First-principles data

Formula; Case; Method; Remark; Formation energy at the electrode's Fermi level (against hcp Ti and hcp Hf) [eV]
titanium on hafnium's site in a stack of monoclinic HfO2(010) sandwiched between TiN(001) electrodes; within the monoclinic HfO2 layer, d = 3.3 Å from the electrode's outermost plane, interface 1, 7 O neighbours, 9.4×10¹³ cm^-2; LAK; "one site in one model; includes another atom's leaving its site; includes a wider rearrangement of the stack; not checked against measurements"; 0.87